{"formula": "Pb2Sn2SeSTe2", "sg": "Pm", "case": "2/2 superlattice", "xc": "GGA-PBE", "energy of formation [eV/atom]": -0.40}
{"formula": "WSeTe", "case": "atomically thin sheet", "xc": "rVV10", "energy of formation [eV/atom]": -0.09}
{"formula": "Rb2Au6P2IBr", "sg": "P3m1", "case": "2/2 superlattice", "xc": "GGA-PBE", "energy of formation [eV/atom]": -0.34}
{"formula": "AsSbSe2Te", "case": "atomically thin sheet", "xc": "r2SCAN+D3(BJ)", "remark": "doubtful: it includes the strain energy of another functional's geometry", "energy of formation [eV/atom]": -0.03}
{"formula": "Mn3Fe3Ge2", "sg": "P-6m2", "xc": "MACE-MPA-0 (machine-learned potential)", "energy of formation [eV/atom]": -0.09}
{"formula": "MoSe2", "case": "sheet", "xc": "PET-OMAD-S+D3(BJ) (machine-learned potential)", "energy of formation [eV/atom]": -0.53}
{"formula": "HfMoCN", "sg": "P-3m1", "case": "2/2 superlattice", "xc": "GGA-PBE", "energy of formation [eV/atom]": -0.42}
{"formula": "TiVSiGe", "sg": "Pmmm", "case": "2/2 superlattice", "xc": "PET-OMat-S (machine-learned potential)", "energy of formation [eV/atom]": -0.35}
{"formula": "CrS2", "sg": "I-42d", "xc": "LDA", "remark": "doubtful: it includes the strain energy of another functional's geometry", "energy of formation [eV/atom]": -0.31}
{"formula": "palladium diarsenide", "sg": "C2/c", "xc": "GGA-PBE", "remark": "doubtful: it includes the strain energy of another functional's geometry", "energy of formation [eV/atom]": -0.27}
{"formula": "TaVNb2As2P2", "sg": "Pmn21", "case": "2/2 superlattice", "xc": "PW91", "remark": "doubtful: it includes the strain energy of another functional's geometry", "energy of formation [eV/atom]": -0.75}
{"formula": "Fe2CoPt3NiRh", "sg": "Pmm2", "case": "1 + 1 superlattice", "xc": "SevenNet-0 (machine-learned potential)", "energy of formation [eV/atom]": -0.09}
{"formula": "tungsten(IV) sulfide", "case": "atomically thin sheet", "xc": "LDA", "energy of formation [eV/atom]": -1.01}
{"formula": "AgAuCuIn", "sg": "Pmm2", "case": "1/1 superlattice", "xc": "WC", "remark": "doubtful: it includes the strain energy of another functional's geometry", "energy of formation [eV/atom]": -0.02}
{"formula": "In6AsPSb4", "sg": "P3m1", "case": "1/1 superlattice", "xc": "PET-OMAD-S (machine-learned potential)", "energy of formation [eV/atom]": -0.08}
{"formula": "IrCoSi2", "sg": "Pmc21", "xc": "GGA-PBEsol", "remark": "doubtful: it includes the strain energy of another functional's geometry", "energy of formation [eV/atom]": -0.67}
{"formula": "Hg2Zn2TeSSe2", "sg": "R3m", "case": "1 + 1 superlattice", "xc": "PBE+D3(BJ)", "energy of formation [eV/atom]": -0.35}
{"formula": "siderite (FeCO3)", "sg": "R-3c", "observed": "formation enthalpy -737 kJ/mol (siderite, 298 K)", "xc": "WC", "remark": "doubtful: it includes the strain energy of another functional's geometry", "energy of formation [eV/atom]": -1.20}
{"formula": "YFeCuNi3", "sg": "P-6m2", "xc": "r²SCAN", "remark": "doubtful: it includes the strain energy of another functional's geometry", "energy of formation [eV/atom]": -0.21}
{"formula": "Mo4S2Se5Te", "sg": "P3m1", "xc": "GGA-PBEsol", "remark": "doubtful: it includes the strain energy of another functional's geometry", "energy of formation [eV/atom]": -0.70}
{"formula": "LaCeCu2Sn2", "sg": "P-3m1", "case": "1/1 superlattice", "xc": "GGA-PBEsol", "energy of formation [eV/atom]": -0.52}
{"formula": "W3Mo", "sg": "P2/m", "xc": "r²SCAN", "energy of formation [eV/atom]": 0.00}
{"formula": "TiMoN2", "sg": "P-6m2", "xc": "GGA-PBE", "remark": "doubtful: it includes the strain energy of another functional's geometry", "energy of formation [eV/atom]": -0.93}
{"formula": "Sn2GeSiO8", "sg": "Cmmm", "xc": "GGA-PBEsol", "energy of formation [eV/atom]": -1.95}
{"formula": "Fe2Co2PdPtNi2", "sg": "R3m", "case": "1 + 1 superlattice", "xc": "PET-OMat-S (machine-learned potential)", "energy of formation [eV/atom]": 0.03}
{"formula": "RuPtNi2Si2Ge2", "sg": "P1", "case": "2/2 superlattice", "xc": "GGA-PBEsol", "energy of formation [eV/atom]": -0.52}
{"formula": "Mn2NiCuBi2", "sg": "P-4m2", "xc": "GGA-PBEsol", "energy of formation [eV/atom]": 0.20}
{"formula": "Ru2GeSi", "sg": "P21", "xc": "MACE-MPA-0 (machine-learned potential)", "energy of formation [eV/atom]": -0.47}
{"formula": "NiAs-type chromium(II) telluride", "xc": "SevenNet-l3i5 (machine-learned potential)", "energy of formation [eV/atom]": -0.09}
{"formula": "Ga4Sb3As", "sg": "Cm", "xc": "GGA-PBE", "energy of formation [eV/atom]": -0.17}
{"formula": "YAuZn", "sg": "I4mm", "xc": "GGA-PBEsol", "energy of formation [eV/atom]": -0.54}
{"formula": "Y3Ge2F", "sg": "P-4m2", "xc": "GGA-PBEsol", "energy of formation [eV/atom]": -1.29}